First-principles data

Task: estimate the DFT-PBE result for RbAgBr2 in P-3m1.
Answer: CBM effective mass 0.31 m_0

Task: estimate the DFT (r2SCAN) result for Ca2TiSnO6 in Pmm2 (remark: doubtful).
Answer: CBM effective mass 1.08 m_0

Q: What does DFT-PBE give for ordered Ge0.5Si0.5O2 in P-3m1?
A: The CBM effective mass is 0.47 m_0.

Q: What does DFT-PBE give for Ti3SnO8 in C2/m?
A: The CBM effective mass is 0.73 m_0.